With HSE06, we obtain for Rb3AsCl6 in P21/c a computed minimum direct energy gap of 4.49 eV and a computed band gap with SOC of 4.36 eV.